First-principles data

Crystal  Symmetry  Functional  Remark  Result
calcium hafnium tantalum nitride Ca4HfTa3N8  R-3m, No. 166  r2SCAN  metallic, and in good metals electrons carry most of the heat  Pugh's ratio B/G 1.33; P-wave velocity VP 6.99 km s⁻¹; transverse sound velocity 4.28 km s⁻¹; Debye velocity 4.73 km s⁻¹; ΘD 611 K; minimal lattice thermal conductivity (k_min) 1.6 W/(m K)
lithium cobalt chromium sulfide Li2CoCrS4  C2/m, No. 12  r2SCAN  -  effective electron mass in the b direction 0.54 m_0; me* at 4° from the ab-plane normal 0.75 m_0; effective electron mass at 4° to the a direction 2.0 m_0
lanthanum silver oxide La2AgO4  I4/mmm, No. 139  r2SCAN  -  ε″ (interband, 3 eV) 0.36; ε″ (interband, 5 eV) 1.6
calcium platinum aluminum silicide CaPtAl2Si  I4mm, No. 107  r2SCAN  -  Ca 3d partial density of states at the Fermi level per eV per Ca atom 0.21; Pt 5d partial density of states at the Fermi level per eV per Pt atom 0.17; Al 3p partial density of states at the Fermi level per eV per Al atom 0.22; Si 3p partial density of states at the Fermi level per eV per Si atom 0.24
intermetallic Nb5Ni  Cmmm, No. 65  r2SCAN  -  ε″ (interband, 3 eV) 16; ε″ (interband, 5 eV) 14
La8NiIr5  I-4  r2SCAN  -  product of resistivity and electron mean free path along the least favourable axis 31.9 ×10⁻¹⁶ Ω m²
rubidium sodium gallium fluoride Rb2NaGaF6  Fm-3m, No. 225  r2SCAN  -  enthalpy of formation -3.1 eV per atom
barium lanthanum aluminum arsenide Ba2LaAl2As4  C2/m, No. 12  r²SCAN+rVV10  -  volume-normalized absorption cross section of a small nanosphere in water (400–700 nm) 7.2 μm²/μm³; volume-normalized absorption cross section of a small nanosphere in water (700–1350 nm) 7.0 μm²/μm³